Computed values

Within DFT-r2SCAN, the (1 0 0) facet of CNTh2 in I41/amd is found to have a work function of 1.90 eV.

NiRuGe2 (nickel ruthenium germanide) in P21 was studied in DFT-r2SCAN, where its density equals 9.44 g/cm³, its energy above competing phases equals 70 meV/atom, its cohesive energy equals 4.91 eV/atom and its states at Fermi level equals 0.13 per eV per atom.

The (0 1 3) facet of La-Ni-Be compound La4NiBe in Amm2 was studied in DFT-r2SCAN, where its surface energy equals 0.83 J/m2.

Within DFT-r2SCAN, the (001) surface of PdAc2O4 in I4/mmm is found to have a surface energy of 1.46 J/m2.

Within DFT-r2SCAN, CF6Rb2 in P-4 is found to have a density of 3.02 g/cm³, an energy above competing phases of 42 meV/atom and a cohesive energy of 3.95 eV/atom.

Within r²SCAN+rVV10, Li2HfBr6 in R-3 is found to have a theoretical band gap of 3.56 eV.

Within DFT-r2SCAN, the (0 0 1) facet of SrRh2P2 (strontium rhodium phosphide) in I4/mmm (alternative termination) is found to have a surface energy of 0.84 J/m2.

iridium containing trace indium at 175 °C under an applied −0.3 GPa was studied in LDA (remark: positive pressure is hydrostatic tension), where its solute-vacancy binding energy equals 0.288 eV, its solute's relaxation volume equals 4.22 Å³, its attempt frequency equals 2.80 THz and its log10 of the solute's D in cm²/s equals -47.06.